Computed values

[evGW0@r2SCAN] BTe3O3F15 (P63/m), ε_biax = -3% in the (0001) plane: calculated electronic band gap = 9.66 eV
[DFT (PBEsol)] La2Pt3Cd3 (Amm2): calculated electronic band gap = 0.00 eV
[HSE06 hybrid DFT] Mg2Pb3S3Se2 (Imm2): calculated electronic band gap = 1.07 eV
[SCAN0] C2H8ClN5O (P-1), uniaxial [001] strain of -4.5%, laterally clamped: calculated electronic band gap = 6.70 eV
[N12-SX] B2 CoGa (Pm-3m), +1.5% biaxial strain in the (111) plane: calculated electronic band gap = 0.00 eV
[r2SCAN meta-GGA] Ba3CaSn2O9 (P-3m1), -2% biaxial strain in the (10-10) plane: calculated electronic band gap = 0.00 eV
[MGGAC] Cd2HgSe2Te (P3m1): calculated electronic band gap = 0.78 eV
[GW (G0W0@HSE06)] TiNBr (R-3m): calculated electronic band gap = 1.75 eV
[MN12-SX] CuZrP2 (P4/nmm), at 1.5 gigapascals: calculated electronic band gap = 0.00 eV
[HSE06 hybrid DFT] Na2SrSe2 (P-3m1), +2% biaxial (11-20) strain at constant perpendicular cell length: calculated electronic band gap = 3.16 eV
[rSCAN] TaO (I-4m2), same cell size and shape as VO: calculated electronic band gap = 0.00 eV
[DFT (PBEsol)] Hf3Co6B3Si2Ge (Fmm2), ε_biax = -0.75% in the (001) plane: calculated electronic band gap = 0.00 eV